Simulation summary

crystal	symmetry	functional	remark	result
CrV2Nb3	Cmmm	optB88-vdW	-	density of states within about 0.2 eV of the Fermi energy 1.419 states/eV per atom
Mn2VAl3	P4/mmm	DFT-LDA	-	density of states within about 0.2 eV of the Fermi energy 0.693 states/eV per atom; spin polarization P close to the Fermi level -10.73 %; highest spin magnetic moment among all atomic sites 2.226 μB
FeCuZn6	P4/mmm	r2SCAN meta-GGA	not the ground state	density of states within about 0.2 eV of the Fermi energy 0.345 states/eV per atom; spin polarization P close to the Fermi level -38.91 %; highest spin magnetic moment among all atomic sites 2.532 μB
tungsten mononitride	P63/mmc	HSE06 hybrid DFT	-	density of states within about 0.2 eV of the Fermi energy 0.320 states/eV per atom; avg. Fermi velocity vF 9.846 10⁵ m/s